Simulation summary

[r2SCAN] monoclinic RuCu5 (C2/m), neutral ruthenium-site vacancy (VRu), Ru-rich case, periodic cell with 30 atoms: E_f = 0.9 eV
[N12] monoclinic Mo4S5Te3 (Pm), neutral sulfur interstitial (S_i), 24 atoms per supercell, pure elements as reference (remark: doubtful: it includes the strain energy of another functional's geometry): E_f = 1.2 eV
[PBEsol] tetragonal Tl2MnSiSe4 (I-42m), neutral silicon-site vacancy (VSi), 32 atoms per supercell, pure elements as reference (remark: not the ground state): E_f = 2.8 eV
[PBEsol] orthorhombic Ga2AlP2As (Pmm2), neutral aluminum-site vacancy (VAl) (next to 2 As and 2 P), 24 atoms per supercell, pure elements as reference: E_f = 4.1 eV
[LDA] trigonal Te (P3121), neutral Li interstitial, 27-atom cell, from the pure elements (remark: doubtful: it includes the strain energy of another functional's geometry): E_f = -0.9 eV
[MACE-MPA-0 (machine-learned potential)] double perovskite NaLa2IrO6, neutral interstitial lithium atom (Li_i), 40 atoms per supercell, pure elements as reference: E_f = -1.5 eV
[r2SCAN] cubic Sc2Ir2O7 (Fd-3m), neutral oxygen interstitial (O_i), 44 atoms per supercell, pure elements as reference: E_f = 1.2 eV
[PBEsol] tetragonal PtAu2Zn (P4/mmm), neutral zinc-site vacancy (VZn), 32 atoms per supercell, pure elements as reference: E_f = 1.6 eV
[HSE06] monoclinic Ga8PAs6Sb (Pm), neutral gallium-site vacancy (VGa) (site 3 of 8), 32 atoms per supercell, pure elements as reference (remark: doubtful: it includes the strain energy of another functional's geometry): E_f = 4.0 eV
[PBEsol] LaCuGa (P31m), neutral Cu vacancy (next to 3 Ga and 6 La), 27-atom cell, from the pure elements: E_f = 0.3 eV
[PBEsol] cubic BaCaZnIn (F-43m), neutral zinc-site vacancy (VZn), 32 atoms per supercell, pure elements as reference: E_f = 0.5 eV
[r2SCAN] hexagonal Ba3Sr2Al5Sn (P-6m2), neutral antisite tin on the aluminum sublattice (SnAl) (4-fold site), 33 atoms per supercell, pure elements as reference: E_f = -0.4 eV
[r2SCAN] trigonal B3N2As (P3m1), neutral nitrogen-site vacancy (VN) (site 3 of 4), 48 atoms per supercell, pure elements as reference: E_f = 5.7 eV
[mBEEF] monoclinic CsRbAg2HfSe4 (P2), neutral rubidium-site vacancy (VRb), 36 atoms per supercell, pure elements as reference (remark: doubtful: it includes the strain energy of another functional's geometry): E_f = 3.0 eV
[r2SCAN] tetragonal Mg2ScPd3 (P4/mmm), neutral interstitial hydrogen atom (H_i), 24 atoms per supercell, pure elements as reference: E_f = -0.2 eV
[HSE06] tetragonal Zr2AgS4 (I41/amd), neutral sulfur-site vacancy (VS), 28 atoms per supercell, pure elements as reference (remark: doubtful: it includes the strain energy of another functional's geometry): E_f = 3.3 eV
[r²SCAN+D3(BJ)-ATM] tetragonal K2TiWN4 (I-4), neutral titanium-site vacancy (VTi), 40 atoms per supercell, pure elements as reference (remark: doubtful: it includes the strain energy of another functional's geometry): E_f = 12.3 eV
[MS1] monoclinic Ga2AlP3 (Cm), neutral aluminum-site vacancy (VAl) (site 1 of 2), 36 atoms per supercell, pure elements as reference (remark: doubtful: it includes the strain energy of another functional's geometry): E_f = 5.4 eV
[MACE-MPA-0 (machine-learned potential)] monoclinic HfZrNb2S8 (C2/m), neutral antisite niobium on the sulfur sublattice (NbS) (site 4 of 4), 24 atoms per supercell, pure elements as reference (remark: doubtful: it includes the strain energy of another functional's geometry): E_f = 2.7 eV
[r2SCAN] trigonal Sn5Ge10Si (P3m1), neutral tin interstitial (Sn_i), 48 atoms per supercell, pure elements as reference (remark: doubtful: it includes the strain energy of another functional's geometry): E_f = 2.5 eV
[PBEsol] PbPdO2 (Imma), neutral Pd vacancy, 32-atom cell, from the pure elements: E_f = 1.6 eV
[r2SCAN] orthorhombic FrGaP (Immm), neutral antisite gallium on the phosphorus sublattice (GaP), 30 atoms per supercell, pure elements as reference: E_f = 1.7 eV
[HSE06] trigonal Ba3LaFe2O9 (P-3m1), neutral barium-site vacancy (VBa) (9-fold site), 30 atoms per supercell, pure elements as reference (remark: doubtful: it includes the strain energy of another functional's geometry): E_f = 8.5 eV
[PBEsol] tetragonal Mo6PtNi (P4/mmm), neutral nickel-site vacancy (VNi), 32 atoms per supercell, pure elements as reference: E_f = 3.1 eV